Compound; Space group; Case; Theory; Bond angle B-O-B [degrees]
h-BN; P63/mmc; O on N's site next to a vacancy of B, at the measured lattice, charge -2, C2 symmetry, atom: the defect's O, with 2 B as neighbours; r²SCAN; 127